Computed values

PBEsol run on Sc-substituted m-phase Hf0.5Zr0.5O2 (P21/c) with a Sc cation fraction of 6.25% and a compensating O-vacancy fraction of 1.56%, epitaxially strained to the (001) plane of the polar phase at 0% biaxial strain, in its own lowest-energy orientation, single Hf15Zr15Sc2O63 SQS (remark: not checked against measurements) finished: mean static relative permittivity at constant strain = 19.1, static permittivity normal to the film at fixed strain, with its long axis along the film's normal and its twofold axis in the film's plane = 16.2, ε∞ (mean) = 5.10, lowest principal static dielectric constant at constant strain = 16.0, intermediate principal clamped static permittivity ε^S = 20.4, largest principal static relative permittivity ε^S = 21.0
r2SCAN run on tetragonal (P42/nmc) Hf0.5Zr0.5O2 with Be on 3.12% of the cation sites and compensating vacancies on 1.56% of the O sites, clamped to the polar phase's (001) plane at -2% biaxial strain, in its own lowest orientation, one quasi-random Zr16Hf15BeO63 cell (remark: the same calculation in r2SCAN+rVV10 missed its lab check; the tetragonal cell is distorted, and is tetragonal only on average) finished: mean static relative permittivity at constant strain = 40.5, clamped static out-of-plane κ for a fourfold axis lying in the film plane = 52.4, lowest principal static dielectric constant at constant strain = 19.2, intermediate principal clamped static permittivity ε^S = 41.7, largest principal static relative permittivity ε^S = 60.5